Calculated properties

We ran r2SCAN on orthorhombic Pt₂IrLi (Cmmm, orthorhombic) and found that its reflectance (450 nm) is 69 %, its reflectance (550 nm) is 75 %, its reflectance (633 nm) is 76 % and its reflectance (650 nm) is 77 %.
When La6CoRu (R-3) is calculated with r2SCAN, the reflectance (450 nm) is 56 %, the reflectance (550 nm) is 57 %, the reflectance (633 nm) is 58 % and the reflectance (650 nm) is 58 %.
We ran r2SCAN on monoclinic Zn₄Mg₅Ba₂ (C2/m, monoclinic) and found that its reflectance (450 nm) is 62 %, its reflectance (550 nm) is 66 %, its reflectance (633 nm) is 67 % and its reflectance (650 nm) is 68 %.
When trigonal Ga₂MnTa₃C₂ (P3m1, trigonal) is calculated with r2SCAN, the reflectance (450 nm) is 48 %, the reflectance (550 nm) is 47 %, the reflectance (633 nm) is 50 % and the reflectance (650 nm) is 50 %.
We ran r2SCAN+U on K3Mn4F12 (Im-3m) and found that its reflectance (450 nm) is 2 %, its reflectance (550 nm) is 1 %, its reflectance (633 nm) is 0.0 % and its reflectance (650 nm) is 0.0 %.
We ran r2SCAN on tetragonal InLa₄Ge₂ (I4̄2d, tetragonal) and found that its reflectance (450 nm) is 45 %, its reflectance (550 nm) is 49 %, its reflectance (633 nm) is 48 % and its reflectance (650 nm) is 48 %.
When hcp iron (P6₃/mmc, hexagonal) is calculated with r2SCAN, the reflectance (450 nm) is 55 %, the reflectance (550 nm) is 54 %, the reflectance (633 nm) is 60 % and the reflectance (650 nm) is 59 %.
We ran r2SCAN on tetragonal AgIrSr₂C (P4/mmm, tetragonal) and found that its reflectance (450 nm) is 40 %, its reflectance (550 nm) is 45 %, its reflectance (633 nm) is 45 % and its reflectance (650 nm) is 43 %.
We ran r2SCAN on tetragonal Sn₄InS₅ (I4/m, tetragonal) and found that its reflectance (450 nm) is 51 %, its reflectance (550 nm) is 50 %, its reflectance (633 nm) is 49 % and its reflectance (650 nm) is 48 %.
When tetragonal TiZr₈ (I4/mmm, tetragonal) is calculated with r2SCAN, the reflectance (450 nm) is 53 %, the reflectance (550 nm) is 54 %, the reflectance (633 nm) is 60 % and the reflectance (650 nm) is 61 %.
We ran r2SCAN on MgAg8Sn2 (Immm) and found that its reflectance (450 nm) is 65 %, its reflectance (550 nm) is 78 %, its reflectance (633 nm) is 82 % and its reflectance (650 nm) is 82 %.
We ran r2SCAN on orthorhombic In₅Ho₃ (Cmcm, orthorhombic) and found that its reflectance (450 nm) is 52 %, its reflectance (550 nm) is 53 %, its reflectance (633 nm) is 58 % and its reflectance (650 nm) is 57 %.
When orthorhombic AlCu₆Hf (Pmm2, orthorhombic) is calculated with r2SCAN, the reflectance (450 nm) is 53 %, the reflectance (550 nm) is 55 %, the reflectance (633 nm) is 58 % and the reflectance (650 nm) is 59 %.
When rhombohedral Mg₉Ca₂Ba (R3̄m, rhombohedral) is calculated with r2SCAN, the reflectance (450 nm) is 68 %, the reflectance (550 nm) is 70 %, the reflectance (633 nm) is 73 % and the reflectance (650 nm) is 73 %.
When tetragonal PbPt₂Yb₂ (P4/mbm, tetragonal) is calculated with r2SCAN, the reflectance (450 nm) is 55 %, the reflectance (550 nm) is 54 %, the reflectance (633 nm) is 56 % and the reflectance (650 nm) is 57 %.
We ran r2SCAN on tetragonal Mo₃Ta₃N₄ (P4mm, tetragonal) and found that its reflectance (450 nm) is 46 %, its reflectance (550 nm) is 51 %, its reflectance (633 nm) is 53 % and its reflectance (650 nm) is 53 %.
We ran r2SCAN on orthorhombic NiScP (Pnma, orthorhombic) and found that its reflectance (450 nm) is 47 %, its reflectance (550 nm) is 49 %, its reflectance (633 nm) is 52 % and its reflectance (650 nm) is 52 %.
We ran r2SCAN on Au3Bi (R-3m) and found that its reflectance (450 nm) is 56 %, its reflectance (550 nm) is 60 %, its reflectance (633 nm) is 63 % and its reflectance (650 nm) is 62 %.
We ran r2SCAN on monoclinic Ni₂Sr₃As₄ (C2/m, monoclinic) and found that its reflectance (450 nm) is 40 %, its reflectance (550 nm) is 44 %, its reflectance (633 nm) is 46 % and its reflectance (650 nm) is 46 %.
We ran r2SCAN on tetragonal Al₂Zn₄Mg (I4/mmm, tetragonal) and found that its reflectance (450 nm) is 84 %, its reflectance (550 nm) is 84 %, its reflectance (633 nm) is 83 % and its reflectance (650 nm) is 82 %.
We ran r2SCAN on Ca3Mg7Cu4 (C2/m) and found that its reflectance (450 nm) is 72 %, its reflectance (550 nm) is 83 %, its reflectance (633 nm) is 84 % and its reflectance (650 nm) is 85 %.
When monoclinic CaSrSb₄ (Pm, monoclinic) is calculated with r2SCAN+rVV10, the reflectance (450 nm) is 52 %, the reflectance (550 nm) is 54 %, the reflectance (633 nm) is 51 % and the reflectance (650 nm) is 50 %.
When monoclinic Ga₅Zn₄Mg (C2/m, monoclinic) is calculated with r2SCAN, the reflectance (450 nm) is 76 %, the reflectance (550 nm) is 74 %, the reflectance (633 nm) is 74 % and the reflectance (650 nm) is 74 %.
When orthorhombic Pd₈Ti₂P (Immm, orthorhombic) is calculated with r2SCAN, the reflectance (450 nm) is 56 %, the reflectance (550 nm) is 58 %, the reflectance (633 nm) is 58 % and the reflectance (650 nm) is 58 %.
When orthorhombic Ru₂I₅Cl (Amm2, orthorhombic) is calculated with r2SCAN+rVV10, the reflectance (450 nm) is 28 %, the reflectance (550 nm) is 33 %, the reflectance (633 nm) is 30 % and the reflectance (650 nm) is 30 %.
We ran r2SCAN on Zr3GeAs2 (Immm) and found that its reflectance (450 nm) is 47 %, its reflectance (550 nm) is 44 %, its reflectance (633 nm) is 40 % and its reflectance (650 nm) is 40 %.
We ran r2SCAN on hexagonal Zn₆LaCa₂ (P6/mmm, hexagonal) and found that its reflectance (450 nm) is 64 %, its reflectance (550 nm) is 67 %, its reflectance (633 nm) is 77 % and its reflectance (650 nm) is 78 %.
We ran r2SCAN on tetragonal Ga₄Au₃AgBa₂ (P4̄m2, tetragonal) and found that its reflectance (450 nm) is 64 %, its reflectance (550 nm) is 63 %, its reflectance (633 nm) is 68 % and its reflectance (650 nm) is 68 %.
We ran r2SCAN on monoclinic ZnAg₁₁Sr (C2/m, monoclinic) and found that its reflectance (450 nm) is 79 %, its reflectance (550 nm) is 84 %, its reflectance (633 nm) is 85 % and its reflectance (650 nm) is 86 %.
We ran r2SCAN on BiPdSe (P213) and found that its reflectance (450 nm) is 51 %, its reflectance (550 nm) is 49 %, its reflectance (633 nm) is 51 % and its reflectance (650 nm) is 52 %.
When orthorhombic In₂Pt₃Pd₃ (Pmmm, orthorhombic) is calculated with r2SCAN, the reflectance (450 nm) is 61 %, the reflectance (550 nm) is 64 %, the reflectance (633 nm) is 65 % and the reflectance (650 nm) is 65 %.
When hexagonal RhNi₆Fe (P6̄m2, hexagonal) is calculated with r2SCAN, the reflectance (450 nm) is 66 %, the reflectance (550 nm) is 69 %, the reflectance (633 nm) is 68 % and the reflectance (650 nm) is 68 %.